Simulation summary

Mg<sub>2</sub>Cd<sub>3</sub>S<sub>4</sub>Te (R3m, no. 160) by PBEsol -> lowest optical phonon at the zone centre (negative if imaginary) 26.83 cm⁻¹
AgNb<sub>8</sub> (I4/mmm, no. 139) by MVS -> density of states within about 0.2 eV of the Fermi level 0.935 states/eV per atom
CuBiZrS4 (Imma) by r2SCAN -> hole mass (harmonic mean over directions) 0.431 m_e
CuAu-I-type MnPt, +2.25% equibiaxial strain in (110) by optB88-vdW -> magnetic moment 0.0 μB per atom
SnPbSeTe (C2/m, no. 12) by PBEsol -> formation energy -0.4 eV per atom
TlAg2InCl6 (R-3) by PBEsol -> elastic constant C33 18.86 GPa, elastic constant C44 6.07 GPa, highest zone-centre vibration of the computed cell 255.0 cm⁻¹, Poisson's ratio (Hill average) 0.326, longitudinal speed of sound in a polycrystal 2.480 km/s, transverse speed of sound in a polycrystal 1.261 km/s
Na2GeMoN4 (I-4), +0.8% uniaxial strain along [001] by PBEsol -> volume 14 Å³ per atom
4H-tin(IV) sulfide, +1.12% [1-100]/[0001] shear strain by r²SCAN+rVV10 -> calculated smallest direct gap 1.848 eV; vs expt.: unstrained SnS2 (CdI2 type (C6), P-3m1): smallest direct gap = 2.88 eV (direct transition, optical absorption)